First-principles data

| compound | system | functional | remark | result |
|---|---|---|---|---|
| gallium zinc oxide (amorphous, 2 Ga per 1 Zn) | O atom (bonded to 2 Ga and 1 Zn at 1.84 to 2.10 Å) (the higher in coupling of 2 such), defect-free, quenched sample 6 | HSE06 on r²SCAN geometries | such values missed their lab check; a learned potential made the glass | nuclear quadrupole coupling constant C_Q of ¹⁷O 4.50 MHz |
| amorphous In-Zn oxide (In:Zn = 2:1) | O atom (bonded to 3 In; to 3 In and 1 Zn without the defect; 2.62 Å from the defect) at an O vacancy (charge 0; the missing O was bonded to 4 In; nearest metals In at 1.4 Å, In at 2.0 Å, In at 2.4 Å, In at 2.8 Å and Zn at 3.7 Å) | HSE06 on r²SCAN geometries | such values missed their lab check; a learned potential made the glass | nuclear quadrupole coupling constant C_Q of ¹⁷O 4.71 MHz |
| indium gallium oxide (amorphous, 1 In per 2 Ga) | O atom (bonded to 2 In and 1 Ga at 1.87 to 2.15 Å), defect-free, quenched sample 6 | HSE06 on r²SCAN geometries | such values missed their lab check; a learned potential made the glass | nuclear quadrupole coupling constant C_Q of ¹⁷O 4.29 MHz |
| amorphous InGaZnO_x (In/Ga/Zn molar ratio 2/3/1) | O atom (neighbours Ga at 1.83 Å (which has 3 O), Ga at 1.85 Å (4 O), Ga at 1.87 Å (5 O); 2.45 Å from the defect) at interstitial H (charge -1; as H on metal; nearest metals Ga at 1.6 Å, Ga at 2.3 Å, Ga at 2.5 Å, Ga at 2.7 Å and Ga at 3.0 Å) | HSE06 on r²SCAN geometries | such values missed their lab check; a learned potential made the glass; usually not the lowest form at this charge | nuclear quadrupole coupling constant C_Q of ¹⁷O 4.81 MHz; quadrupolar asymmetry 0.51 |
| indium zinc oxide (amorphous, 1 In per 1 Zn) | O atom (bonded to 3 In and 1 Zn; to 4 In without the defect; 3.08 Å from the defect) at an O vacancy (charge +2; the missing O was bonded to 2 In and 2 Zn; nearest metals Zn at 2.1 Å, In at 2.3 Å, Zn at 2.5 Å, In at 3.0 Å and In at 3.6 Å) | LAK on r²SCAN geometries | such values missed their lab check; a learned potential made the glass; includes a lasting rearrangement of the glass | nuclear quadrupole coupling constant C_Q of ¹⁷O 3.22 MHz |
| amorphous Ga-Zn oxide (Ga:Zn = 1:1) | O atom (bonded to 1 Ga and 2 Zn; to 1 Ga and 3 Zn without the defect; 3.24 Å from the defect) at an O vacancy holding one H (charge -1; as H on metal; the missing O was bonded to 1 Ga and 2 Zn; nearest metals Zn at 1.5 Å, Zn at 2.1 Å, Ga at 2.7 Å, Ga at 2.9 Å and Ga at 3.4 Å) | DFT-r2SCAN | such values missed their lab check; a learned potential made the glass; metals trap two of the electrons | nuclear quadrupole coupling constant C_Q of ¹⁷O 3.44 MHz; quadrupolar asymmetry 0.69 |
| indium gallium oxide (amorphous, 2 In per 1 Ga) | O atom (bonded to 3 Ga; 2.38 Å from the defect) at interstitial H (charge -1; as H on metal; nearest metals Ga at 1.8 Å, In at 1.9 Å, Ga at 2.5 Å, Ga at 2.9 Å and Ga at 3.1 Å) | HSE06 on r²SCAN geometries | such values missed their lab check; a learned potential made the glass; usually not the lowest form at this charge | nuclear quadrupole coupling constant C_Q of ¹⁷O 7.18 MHz |
| amorphous In-Ga oxide (In:Ga = 1:5) | O atom (bonded to 2 Ga; to 3 Ga without the defect; 2.95 Å from the defect) at an O vacancy (charge 0; the missing O was bonded to 1 In and 2 Ga; nearest metals Ga at 1.4 Å, In at 1.7 Å, Ga at 2.6 Å, Ga at 3.5 Å and Ga at 3.5 Å) | DFT-r2SCAN | such values missed their lab check; a learned potential made the glass; includes a lasting rearrangement of the glass | nuclear quadrupole coupling constant C_Q of ¹⁷O -6.21 MHz; quadrupolar asymmetry 0.45 |
| amorphous In-Ga oxide (In:Ga = 1:1) | O atom (bonded to 1 In and 2 Ga at 1.86 to 2.08 Å), defect-free, quenched sample 8 | HSE06 on r²SCAN geometries | such values missed their lab check; a learned potential made the glass | nuclear quadrupole coupling constant C_Q of ¹⁷O 4.84 MHz |
| amorphous In-Ga-Zn oxide (In:Ga:Zn = 1:1:4) | O atom (bonded to 1 In and 3 Zn; 3.85 Å from the defect) at an O vacancy (charge 0; the missing O was bonded to 4 Zn; nearest metals Zn at 1.6 Å, Zn at 1.9 Å, Zn at 1.9 Å, Zn at 3.0 Å and In at 3.6 Å) | LAK on r²SCAN geometries | such values missed their lab check; a learned potential made the glass | nuclear quadrupole coupling constant C_Q of ¹⁷O -2.33 MHz |
| amorphous In-Ga-Zn oxide (In:Ga:Zn = 5:1:3) | O atom (bonded to 3 In; 3.35 Å from the defect) at interstitial H (charge +1; as a hydroxyl; nearest metals In at 2.5 Å, In at 2.6 Å, Zn at 2.6 Å, In at 2.7 Å and Zn at 2.7 Å) | DFT-r2SCAN | such values missed their lab check; a learned potential made the glass | nuclear quadrupole coupling constant C_Q of ¹⁷O 4.54 MHz; quadrupolar asymmetry 0.50 |
| amorphous InGaZnO4 of low density (4.75 g/cm³) | O atom (bonded to 2 In, 1 Ga and 1 Zn; 2.93 Å from the defect) at an O vacancy with one H 3.0 Å away (charge -1; as H on metal; the missing O was bonded to 2 In and 1 Zn; the metals nearest to the vacant site are In at 1.4 Å, In at 2.4 Å, Zn at 2.6 Å, Ga at 3.1 Å and In at 3.7 Å) | DFT-r2SCAN | such values missed their lab check; a learned potential made the glass; metals trap two of the electrons, and in HSE06 such forms are almost never as stable as charge +1 | nuclear quadrupole coupling constant C_Q of ¹⁷O 3.25 MHz; quadrupolar asymmetry 0.65 |
| amorphous In-Ga-Zn oxide (In:Ga:Zn = 1:3:6) | O atom (bonded to 1 In, 1 Ga and 2 Zn; 3.31 Å from the defect) at an O vacancy holding one H (charge +1; as H on metal; the missing O was bonded to 4 Zn; nearest metals Zn at 1.8 Å, Zn at 2.1 Å, Zn at 2.7 Å, Zn at 2.8 Å and Ga at 3.5 Å) | LAK on r²SCAN geometries | such values missed their lab check; a learned potential made the glass | nuclear quadrupole coupling constant C_Q of ¹⁷O -3.48 MHz |
| amorphous In-Ga-Zn oxide (In:Ga:Zn = 3:1:1) | O atom (bonded to 4 In; 2.90 Å from the defect) at interstitial H (charge -1; as H on metal; nearest metals In at 1.8 Å, In at 2.3 Å, In at 2.7 Å, In at 3.0 Å and Ga at 3.2 Å) | DFT-r2SCAN | such values missed their lab check; a learned potential made the glass; usually not the lowest form at this charge | nuclear quadrupole coupling constant C_Q of ¹⁷O 2.84 MHz; quadrupolar asymmetry 0.53 |
| amorphous In-Ga-Zn oxide (In:Ga:Zn = 5:1:6) | O atom (bonded to 1 Ga and 3 Zn at 1.89 to 2.12 Å), defect-free, quenched sample 6 | DFT-r2SCAN | such values missed their lab check; a learned potential made the glass | nuclear quadrupole coupling constant C_Q of ¹⁷O -2.19 MHz; quadrupolar asymmetry 0.34 |
| amorphous InGaZnO_x (In/Ga/Zn molar ratio 1/1/2) | O atom (bonded to 1 In and 3 Zn; to 2 In and 2 Zn without the defect; 3.91 Å from the defect) at an O vacancy holding one H (charge -1; as H on metal; the missing O was bonded to 1 In and 3 Zn; nearest metals Zn at 1.7 Å, In at 1.8 Å, Zn at 2.2 Å, Zn at 2.5 Å and Zn at 3.5 Å) | DFT-r2SCAN | such values missed their lab check; a learned potential made the glass; it may ionize in a larger cell; metals trap two of the electrons, and in HSE06 such forms are almost never as stable as charge +1 | nuclear quadrupole coupling constant C_Q of ¹⁷O -2.29 MHz; quadrupolar asymmetry 0.24 |